* 1T-lithium titanium disulfide: r2SCAN+rVV10 DOS near E<sub>F</sub> (about ±0.4 eV) 0.489 states/eV per atom
* CrCu<sub>3</sub> in Pm-3m: DFT-LDA (remark: not the ground state) calculated band gap 0.0 eV
* Fe<sub>2</sub>Co<sub>2</sub>PtNi in P6mm, 1 + 1 superlattice: DFT-LDA (remark: doubtful) magnetocrystalline anisotropy energy (MAE, easy axis positive) -0.297 meV/atom, magnetocrystalline anisotropy energy density (positive for an easy axis) -4.278 MJ/m³
* HgCdSe<sub>2</sub> in I-42d: GGA-PBEsol calculated band gap 0.0 eV
* Fe<sub>2</sub>CoGa<sub>4</sub> in I4/mmm: r²SCAN enthalpy of formation 0.0 eV atom⁻¹
* Ti<sub>2</sub>NbMo<sub>3</sub> in C2/m: r²SCAN volumetric mass density 8.115 g/cm³, average nearest-neighbour interatomic distance 2.700 Å, unit-cell parameter a 10.11 Å, b lattice parameter 3.178 Å, lattice parameter c 6.460 Å, interaxial angle β in the conventional cell 110.1 deg
* TaPdPtNi in P4/mmm, 2 + 2 superlattice: SevenNet-0 (machine-learned potential) bulk modulus B 210 GPa
* Ag2SnAsS4 in P1: MS1 DOS near E<sub>F</sub> (about ±0.4 eV) 0.371 states/eV per atom